{"formula": "intermediate complex on the reactant side of the transition state for the gas-phase insertion SiHCl₃ + GeH₂ → GeH₂ClSiHCl₂", "case": "singlet state", "xc": "ωB97X-D3(BJ)", "S_rel (298 K, 1 bar, separated reactants as zero) [J/(mol K)]": -130.5, "Hirshfeld partial charge summed over the first reactant's atoms [e]": 0.13}